EAM (force field) run on PdPt7 (Fm-3m), 12 GPa finished: volume = 14.4 Å³ per atom
HSE06@PBE run on Cs2Te3 (Cmc21) finished: calculated energy gap = 1.09 eV
TASK run on TlSeS (P21/c) finished: directionally averaged hole effective mass (harmonic mean) = 0.472 m_0
PBEsol run on Ga2Sc3N5 (I-4m2), lattice parameters set to In3Ga2N5 values finished: incompressibility = 128 GPa